intermetallic BaCuAg (I-4m2) by r²SCAN → ε2 at 3 eV excluding the intraband (Drude) term 5.9, ε2 at 5 eV excluding the intraband (Drude) term 2.9
intermetallic Sr2Mg3Ir2 (C2/m) by r²SCAN → ε2 at 0.5 eV excluding the intraband (Drude) term 61, ε2 at 0.75 eV excluding the intraband (Drude) term 50, ε2 at 1 eV excluding the intraband (Drude) term 28, ε2 at 1.25 eV excluding the intraband (Drude) term 22, ε2 at 1.5 eV excluding the intraband (Drude) term 22, ε2 at 2 eV excluding the intraband (Drude) term 13
intermetallic CaPdAg3 (P2_1/m) by r²SCAN → ε2 at 3 eV excluding the intraband (Drude) term 6.0, ε2 at 5 eV excluding the intraband (Drude) term 5.0
Hf2Pd9Cu (P4/mmm) by r²SCAN → ε2 at 3 eV excluding the intraband (Drude) term 17, ε2 at 5 eV excluding the intraband (Drude) term 7.9
LaAl3Ge2 (lanthanum aluminum germanide) (P6_3/mmc) by r²SCAN → ε2 at 3 eV excluding the intraband (Drude) term 18, ε2 at 5 eV excluding the intraband (Drude) term 7.2
La2TiPd3Ge4 (lanthanum titanium palladium germanide) (P-4m2) by r²SCAN → ε2 at 3 eV excluding the intraband (Drude) term 10, ε2 at 5 eV excluding the intraband (Drude) term 8.8
Ca2MnAlO5 (Ima2) by r²SCAN+U → ε2 at 0.5 eV excluding the intraband (Drude) term 0.12, ε2 at 0.75 eV excluding the intraband (Drude) term 0.68, ε2 at 1 eV excluding the intraband (Drude) term 1.1, ε2 at 1.25 eV excluding the intraband (Drude) term 1.2, ε2 at 1.5 eV excluding the intraband (Drude) term 1.3, ε2 at 2 eV excluding the intraband (Drude) term 1.5
intermetallic Zr2Zn2Ga (C2/m) by r²SCAN → ε2 at 0.5 eV excluding the intraband (Drude) term 64, ε2 at 0.75 eV excluding the intraband (Drude) term 44, ε2 at 1 eV excluding the intraband (Drude) term 35, ε2 at 1.25 eV excluding the intraband (Drude) term 28, ε2 at 1.5 eV excluding the intraband (Drude) term 19, ε2 at 2 eV excluding the intraband (Drude) term 18
HfTaSb (hafnium tantalum antimonide) (I4/mmm) by r²SCAN → ε2 at 3 eV excluding the intraband (Drude) term 14, ε2 at 5 eV excluding the intraband (Drude) term 14
Cu3Au4Al2 (C2/m) by r²SCAN → ε2 at 3 eV excluding the intraband (Drude) term 9.3, ε2 at 5 eV excluding the intraband (Drude) term 5.0
intermetallic Au2In3 (P6_3/mmc) by r²SCAN → ε2 at 3 eV excluding the intraband (Drude) term 7.6, ε2 at 5 eV excluding the intraband (Drude) term 3.3
In2Se (indium selenide) (P6_3/mmc) by r²SCAN+rVV10 → ε2 at 0.5 eV excluding the intraband (Drude) term 5.1, ε2 at 0.75 eV excluding the intraband (Drude) term 4.4, ε2 at 1 eV excluding the intraband (Drude) term 4.2, ε2 at 1.25 eV excluding the intraband (Drude) term 15, ε2 at 1.5 eV excluding the intraband (Drude) term 26, ε2 at 2 eV excluding the intraband (Drude) term 27